Ti2Fe4BeAl (space group P4/mmm) | DFT (r2SCAN) | mass per unit volume 5.94 g/cc | decomposition energy (negative if stable) 167 meV per atom | E_coh 4.54 eV/atom | N(EF) 0.66 per eV per atom
Ti₆Mo₂N₇ (space group P4/mmm) | DFT (r2SCAN) | G-modulus 186 GPa | Young's modulus E 463 GPa
Nb3WB4 (space group Amm2) | DFT (r2SCAN) | formation energy per atom -0.75 eV/atom
ZnMo₂O₄ (space group Fd3̄m) | r²SCAN+U | mass per unit volume 6.34 g/cc | decomposition energy (negative if stable) -16 meV per atom